First-principles data

Fe6Ga4Li (R-3m), -4.5% equibiaxial strain in (0001), other strain components zero by DFT-PBE => magnetic moment 1.0 μB per atom